Calculated properties

crystal & symmetry & theory & result \\
\hline
Se$_{2}$SmTl & R$\bar{3}$m & r2SCAN+rVV10 & hole mass (in the ab plane) 0.40 m_e; hole mass (along c) 0.18 m_e \\
FeGa$_{2}$Se$_{4}$ & P$\bar{4}$2m & DFT-r2SCAN & mean Bader charge (Fe) 0.95 e; mean Bader charge (Ga) 1.07 e; mean Bader charge (Se) -0.77 e \\
AlPtZr & P$\bar{6}$2c & DFT-r2SCAN & quadrupole coupling size (Al) 2.97 MHz; highest NQR line (Al) 0.844 MHz \\
LaNa$_{3}$Te$_{6}$Y$_{2}$ & C2/m & r2SCAN+rVV10 & energy above hull 4 meV/atom; cohesive energy 4.21 eV/atom; density 4.96 g/cm³; formation energy with spin-orbit coupling -1.588 eV/atom \\
V3Co5 & Cmmm & DFT-r2SCAN & magnetic moment 1.13 μB per atom \\
BaCa$_{2}$O$_{3}$ & P$\bar{3}$m1 & DFT-r2SCAN & gap slope with pressure -17.8 meV/GPa; calculated gap slope with log volume 1.73 eV; calculated least direct gap slope with log volume 2.03 eV; hydrostatic bulk modulus 97.6 GPa \\
Rb$_{3}$S$_{6}$Th$_{2}$Tl & C2/m & r2SCAN+rVV10 & distance to the next valence band 0.62 eV \\
LiNa$_{2}$Np$_{3}$Se$_{6}$ & C2/m & r2SCAN+rVV10 & volume 25.9 Å³ per atom \\
Ca$_{4}$Pd$_{4}$Sn$_{3}$ & C2/c & DFT-r2SCAN & plasma frequency 2.65 eV; rms Fermi velocity 4.04 ×10⁵ m/s; resistivity times mean free path 30.7 ×10⁻¹⁶ Ω m²; lowest plasma frequency 2.31 eV; highest plasma frequency 3.05 eV; resistivity times mean free path along best axis 23.4 ×10⁻¹⁶ Ω m² \\
α-beryllium dichloride & - & r2SCAN+rVV10 & gap slope with pressure -259 meV/GPa; calculated gap slope with log volume 2.92 eV; calculated least direct gap slope with log volume 3.93 eV; hydrostatic bulk modulus 11.3 GPa \\
GeNi$_{9}$Zr$_{2}$ & P4/mmm & DFT-r2SCAN & electrons per atom (filled shells, Ge 4p) 3.1; band centre from the Fermi level (filled shells, Ge 4p) -5.07 eV \\
Br$_{4}$Cs$_{2}$I$_{2}$Re & I4/mmm & r2SCAN+rVV10 & mean Bader basin volume (Cs) 37.4 Å³; mean Bader basin volume (Re) 15.7 Å³; mean Bader basin volume (I) 44.6 Å³; mean Bader basin volume (Br) 36.3 Å³ \\
WCo6Al5 & Cmmm & DFT-r2SCAN & states at the Fermi level 0.34 per eV per atom \\
Al$_{3}$Hf$_{3}$Ir$_{2}$Pd & P$\bar{6}$2m & DFT-r2SCAN & electrons per atom (filled shells, Hf 5d) 3.0; band centre from the Fermi level (filled shells, Hf 5d) -2.92 eV; electrons per atom (filled shells, Ir 5d) 8.0; band centre from the Fermi level (filled shells, Ir 5d) -3.36 eV; electrons per atom (filled shells, Pd 4d) 9.3; band centre from the Fermi level (filled shells, Pd 4d) -4.30 eV \\
Br$_{6}$CsLaMg & P$\bar{3}$1c & r2SCAN+rVV10 & formation energy -1.99 eV per atom \\
TlCu6S4 & I4/mmm & DFT-r2SCAN & calculated band gap with spin-orbit coupling 0.00 eV \\
Ir$_{2}$SiSnTa$_{2}$ & Pm & DFT-r2SCAN & electron effective mass 0.31 electron masses \\
AgCu2PdF8 & C2/m & r2SCAN+U & volume 12.9 Å³ per atom \\
CaCl$_{6}$InNp & P$\bar{3}$1c & r2SCAN+U & magnetic moment 0.44 μB per atom \\
Pd4CuIn3 & P4/mmm & DFT-r2SCAN & permittivity at 633 nm (ε1) -9.3; permittivity at 633 nm (ε2) 8.2 \\
Hf4Co3Ru & I4/mmm & DFT-r2SCAN & unscreened plasma energy of free electrons 3.94 eV; least unscreened plasma energy over polarisations 3.71 eV; lowest plasmon 16.30 eV; sunlight absorbed by an opaque piece 50 %; daylight through a 10 nm film 25 %; width of hyperbolic range 0.00 eV \\
protactinium(V) fluoride & I4/m & DFT-HSE06 & calculated band gap 6.57 eV \\
Mo2O5 & I-4 & r2SCAN+U & mean Bader charge (Mo) 2.66 e; mean Bader charge (O) -1.07 e \\
ordered Ta$_{0.2}$Nb$_{0.8}$Rh & P4/mmm & DFT-r2SCAN & colour CIELAB (L*) 83; colour CIELAB (a*) -2; colour CIELAB (b*) 2; colour CIELAB (C*) 2 \\
thorium digermanide & Cmcm & DFT-r2SCAN & wavelength (dip in reflectance) 400 nm; reflectance (dip in reflectance) 47 % \\
MnO$_{6}$PaPb & C2 & DFT-r2SCAN & magnetic moment 0.00 μB per atom \\
Sr2Ga3Sn & Fmmm & DFT-r2SCAN & field gradient Vzz (Sn) -7.78 ×10²¹ V/m²; field gradient's asymmetry (Sn) 0.10 \\
CoNiZn2 & Cmmm & DFT-r2SCAN & resistivity times mean free path along worst axis 16.6 ×10⁻¹⁶ Ω m²; spin polarisation of current 62 % \\
B$_{15}$Bi$_{2}$K$_{7}$O$_{30}$Sr & R32 & DFT-r2SCAN & mean Bader charge (K) 0.89 e; mean Bader charge (Sr) 1.69 e; mean Bader charge (Bi) 2.08 e; mean Bader charge (B) 2.41 e; mean Bader charge (O) -1.61 e \\
CdNiO$_{6}$Pt$_{2}$ & Cmmm & r2SCAN+U & formation energy -0.96 eV per atom \\
Ga$_{7}$La$_{2}$Pd & P$\bar{4}$m2 & DFT-r2SCAN & field gradient Vzz (La) -4.10 ×10²¹ V/m²; field gradient's asymmetry (La) 0.33; quadrupole coupling size (La) 20.4 MHz; highest NQR line (La) 4.33 MHz; field gradient Vzz (Pd) -3.82 ×10²¹ V/m²; field gradient's asymmetry (Pd) 0.00 \\
Mn$_{2}$Ta$_{3}$V & P4/mmm & DFT-r2SCAN & log moment slope with log volume 20.9; hydrostatic bulk modulus 215 GPa \\